Calculated properties

Calculations on P63/mmc BN(0001) on I4/mmm Bi2O2Te(101), fit 3 with r2SCAN+rVV10 with HSE06 band edges yield a valence band offset (BN relative to Bi2O2Te) of -2.54 eV and a conduction band offset (BN relative to Bi2O2Te) of 2.77 eV.
With r2SCAN+rVV10, we obtain for F-43m BP(110) on Pnma LaInO3(100) a W_sep of 2.19 J m⁻², a d_min (film–substrate) of 1.43 Å and a dipole-induced potential shift at the interface of 1.47 eV.